First-principles data

Within DFT (r2SCAN), amorphous Co84B16 (remark: a learned potential made the glass) is found to have a harmonic specific heat at 100 K of 0.231 J g⁻¹ K⁻¹, a harmonic specific heat at 150 K of 0.321 J g⁻¹ K⁻¹, a harmonic specific heat at 200 K of 0.374 J g⁻¹ K⁻¹, a harmonic specific heat at 250 K of 0.406 J g⁻¹ K⁻¹, a harmonic specific heat at room temperature of 0.427 J g⁻¹ K⁻¹ and a harmonic specific heat at 400 K of 0.450 J g⁻¹ K⁻¹.